DFT results

Q: What does rev-vdW-DF2 give for Mo(C<sub>6</sub>H<sub>6</sub>)(ads) on hex. MoSi<sub>2</sub>(10-11) (Si-term.)?
A: The shortest adsorbate-to-substrate Mo–Si bond distance is 2.48 angstrom, the d<sub>min</sub>(Mo_ads-Mo_surf) is 3.02 angstrom, the r<sub>max</sub>(Mo–C), adsorbate-internal bonds is 2.35 angstrom and the longest intra-adsorbate C-C bond length is 1.43 angstrom.